Computed values

According to HSE, Na on Hf's site in monoclinic HfO2 (P21/c) (charge -2, spin 1/2, about C1 symmetry) (remark: this charge is never the stable one) has a net unpaired spin on all hafnium atoms combined of -0.02 electrons, a net unpaired spin on all sodium atoms combined of 0.01 electrons and a net unpaired spin on all oxygen atoms combined of 1.01 electrons.